DFT results

bulk crystalline AlF3 (R-3c), etch reaction AlF3(s) + iPrOH(g) → AlF2(OiPr)(g) + HF(g) | r2SCAN+rVV10 | ΔE_overall per atom removed 3.90 eV
F-terminated m-HfO2(-111) (18.3 F nm⁻²), reaction Hf* + 4 F* + Zn(C2H5)2(g) → Hf vacancy + HfF3(C2H5)(g) + ZnF(C2H5)(g) at a top Hf atom (originally bonded to 6 F; already out on the surface, 6.3 Å from its lattice site), reconstructed surface, 1.31 nm² cell | RPBE//r2SCAN+rVV10 (remark: r2SCAN+rVV10 missed its lab check on which materials etch; the surface has many rebuilt forms, and lower ones may exist; the surface is metastable, as it has a lower form) | ΔE_overall per atom removed 1.93 eV
(001) SnF4 surface, reaction Sn* + 4 F* + 2 CH3OH(g) → Sn vacancy + SnF2(OCH3)2(g) + 2 HF(g) at a top Sn atom (originally bonded to 6 F), surface area of 1.65 nm² per cell | ωB97M-V//r2SCAN+rVV10 (remark: r2SCAN+rVV10 missed its lab check on which materials etch) | ΔE_overall per atom removed 4.76 eV